Computed values

formula; space group; method; remark; B/G ratio; longitudinal elastic wave velocity (vl) [km s⁻¹]; S-wave velocity VS [km s⁻¹]; Debye velocity [km s⁻¹]; Debye temperature TD [K]; theoretical minimum κL [W/(m·K)]
Sr2VO7P; Cm, no. 8; r²SCAN; -; 3.16; 5.31; 2.51; 2.82; 336; 0.92
LiGaSe2; Pna21; r²SCAN; -; 1.99; 3.94; 2.16; 2.41; 251; 0.56
Tl3Th; Pm-3m, no. 221; r²SCAN; metallic, and in good metals electrons carry most of the heat; 2.51; 2.83; 1.44; 1.62; 159; 0.35
Ag3Y2La3; Immm, no. 71; r²SCAN; metallic, and in good metals electrons carry most of the heat; 2.50; 3.38; 1.73; 1.93; 187; 0.40